the AuAlSn2 (11-20) surface in P-3m1 (4.5 Å thick film) was studied in PBEsol, where its N(E) within ~0.2 eV of EF equals 0.363 states/eV per atom.
Within LDA, HfNbC2 in P4/mmm is found to have a N(E) within ~0.2 eV of EF of 0.304 states/eV per atom and an average Fermi velocity of 6.904 10⁵ m/s.